DFT results

* Zn2P2Se3S3 in R-3: r2SCAN+rVV10 average volume per atom 21.2 Å³/atom